DFT results

According to DFT (r2SCAN), Eu6OsO12 [R-3] has a magnetic moment on the europium atom of 5.97 Bohr magnetons and a magnetic moment on the osmium atom of 0.90 Bohr magnetons.
At the r2SCAN+rVV10 level, Y10Os2Br15 [P-1, no. 2] shows a magnetic moment on the osmium atom of -0.04 Bohr magnetons.